Computed values

Task: estimate the HSE06 hybrid DFT result for a Rb2YScS4(11-20) slab [P-3m1] (9.8 Å thick layer).
Answer: calculated smallest direct gap 2.920 eV

Q: What does r2SCAN meta-GGA give for the (11-20) face of LiNbO2 (lithium niobite) [R3m] (5.8 Å thick layer)?
A: The calculated smallest direct gap is 0.297 eV.

Task: estimate the vdW-DF2 result for Al2SbBi [I-42d] (remark: doubtful: the result may owe much to the strain of another method's geometry).
Answer: calculated smallest direct gap 0.690 eV

Task: estimate the HSE12s result for Sr3In2As4 [C2/m].
Answer: calculated smallest direct gap 0.999 eV

Task: estimate the revTPSS result for a MgPbSnSe3(11-20) slab [P3m1] (8.3 Å thick layer).
Answer: calculated smallest direct gap 1.655 eV

Q: What does HSE06 hybrid DFT give for a (110)-oriented film of Tl5BiTe4 (slab thickness of about 9 Å, surface indexed in the ordered cell)?
A: The calculated smallest direct gap is 1.306 eV.

Q: What does DFT-LDA give for the (100) face of Na2CN2 (disodium cyanamide) [C2/m] (11.8 Å thick layer)?
A: The calculated smallest direct gap is 2.510 eV.

Task: estimate the HSE12 result for pyrite-type zinc peroxide.
Answer: calculated smallest direct gap 5.194 eV

Q: What does HSEsol give for a Cd3HgS3Se(010) slab [Cm] (10.4 Å thick layer)?
A: The calculated smallest direct gap is 2.128 eV.

Task: estimate the DFT-LDA result for an Ag2HgGeSe2Te2(110) slab [Fmm2] (15.3 Å thick layer).
Answer: calculated smallest direct gap 0.589 eV

Q: What does HSE06 hybrid DFT give for a Cd2ZnWO6(010) slab [P21/c] (5.5 Å thick layer)?
A: The calculated smallest direct gap is 3.698 eV.

Q: What does rVV10 give for Pb2CdO2I2 [C2/m]?
A: The calculated smallest direct gap is 2.308 eV.